Simulation summary

crystal	case	method	remark	result
amorphous InGaZnO4	O atom (neighbours Zn at 2.03 Å (which has 5 O), Zn at 2.09 Å (4 O), In at 2.15 Å (5 O), In at 2.27 Å (5 O); 2.82 Å from the defect) at an O vacancy (charge +1; the missing O was bonded to 3 In and 1 Ga; nearest metals In at 2.1 Å, In at 2.3 Å, Ga at 2.3 Å, In at 2.5 Å and Ga at 3.4 Å)	HSE06 on r²SCAN geometries	a learned potential made the glass; it may ionize in a larger cell; this form is never the stable one in HSE06	s-orbital spin population in the atom's PAW sphere 0.007 electrons; α minus β p-electron population in the atom's PAW sphere 0.035 electrons
NH* → H* + N* on Al-terminated Al3Ti(110)	-	r²SCAN+rVV10//rev-vdW-DF2	the same calculation in rev-vdW-DF2 missed its lab check	forward barrier Ea,fwd, referenced to the adsorbed reactant 1.42 eV